Formula	Case	Theory	Remark	Initial-state In 1s binding-energy shift (relative to its element's mean in the defect-free film) [eV]	Initial-state In 1s binding-energy shift (relative to the same atom without the defect) [eV]
amorphous InGaZnO4	In atom (bonded to 6 O; 3.89 Å from the defect) at an O vacancy holding two H (charge 0; as two H on metals; the missing O was bonded to 1 In and 2 Ga; nearest metals Ga at 2.0 Å, Ga at 2.0 Å, In at 2.4 Å, Zn at 2.9 Å and Zn at 3.0 Å)	r2SCAN meta-GGA	not checked against measurements; a learned potential made the glass; with the core hole its sign may differ	-0.34	0.24
amorphous indium gallium zinc oxide with an atomic ratio of In:Ga:Zn = 4:2:3	In atom (neighbours O at 2.01, 2.08, 2.23 and 2.31 Å; H at 1.84 Å; nearest metal Ga at 3.10 Å; 1.84 Å from the defect) at an O vacancy holding two H (charge +2; as one H on metal and a hydroxyl; the missing O was bonded to 3 In; nearest metals In at 2.0 Å, In at 2.2 Å, In at 2.2 Å, Ga at 3.0 Å and Zn at 3.1 Å)	r2SCAN meta-GGA	not checked against measurements; a learned potential made the glass; without the cell's charged background, about 0.2 eV higher per unit of positive charge; with the core hole its sign may differ	0.57	0.89
amorphous indium gallium zinc oxide with an atomic ratio of In:Ga:Zn = 10:1:1	In atom (bonded to 6 O; 3.59 Å from the defect) at an O vacancy holding one H (charge +1; as H on metal; the missing O was bonded to 2 In and 1 Ga; nearest metals Ga at 2.0 Å, In at 2.4 Å, In at 2.7 Å, In at 3.1 Å and In at 3.3 Å)	r2SCAN meta-GGA	not checked against measurements; a learned potential made the glass; without the cell's charged background, about 0.2 eV higher per unit of positive charge; with the core hole its sign may differ	0.00	0.08
amorphous indium gallium zinc oxide with an atomic ratio of In:Ga:Zn = 4:1:1	In atom (bonded to 5 O and 1 H; to 6 O without the defect; 2.25 Å from the defect) at an O vacancy holding one H (charge +1; as H on metal; the missing O was bonded to 3 In and 1 Zn; nearest metals In at 2.0 Å, In at 2.2 Å, Zn at 2.3 Å, In at 2.4 Å and Zn at 3.2 Å)	r2SCAN meta-GGA	not checked against measurements; a learned potential made the glass; without the cell's charged background, about 0.2 eV higher per unit of positive charge; with the core hole its sign may differ	0.57	0.40
amorphous In-Ga-Zn oxide (In:Ga:Zn = 2:1:1)	In atom (bonded to 5 O; 3.79 Å from the defect) at an O vacancy holding one H (charge +1; as H on metal; the missing O was bonded to 2 Ga and 1 Zn; nearest metals Ga at 1.8 Å, Zn at 1.9 Å, Ga at 2.6 Å, Ga at 2.7 Å and Ga at 3.7 Å)	r2SCAN meta-GGA	not checked against measurements; a learned potential made the glass; without the cell's charged background, about 0.2 eV higher per unit of positive charge; with the core hole its sign may differ	0.50	0.05
amorphous In-Ga oxide (In:Ga = 3:1)	In atom (bonded to 5 O; to 6 O without the defect; 2.45 Å from the defect) at an O vacancy (charge 0; the missing O was bonded to 3 In and 1 Ga; nearest metals Ga at 1.5 Å, In at 1.8 Å, In at 2.4 Å, In at 3.3 Å and Ga at 3.3 Å)	r2SCAN meta-GGA	not checked against measurements; a learned potential made the glass; with the core hole its sign may differ	-0.12	0.16
amorphous ternary oxide containing indium and gallium in a mole ratio of 1 to 1	In atom (bonded to 6 O; 3.73 Å from the defect) at an O vacancy holding two H (charge 0; as two H on metals; the missing O was bonded to 2 In and 1 Ga; nearest metals Ga at 1.9 Å, In at 2.1 Å, In at 2.2 Å, Ga at 3.6 Å and In at 3.7 Å)	r2SCAN meta-GGA	not checked against measurements; a learned potential made the glass; with the core hole its sign may differ	-0.15	-0.06
amorphous indium gallium zinc oxide with an atomic ratio of In:Ga:Zn = 1:3:2	In atom (bonded to 6 O; 2.86 Å from the defect) at interstitial H (charge +1; as a hydroxyl; nearest metals Ga at 2.4 Å, Zn at 2.6 Å, In at 2.6 Å, Ga at 2.7 Å and Zn at 2.9 Å)	r2SCAN meta-GGA	not checked against measurements; a learned potential made the glass; without the cell's charged background, about 0.2 eV higher per unit of positive charge; with the core hole its sign may differ	-0.24	0.28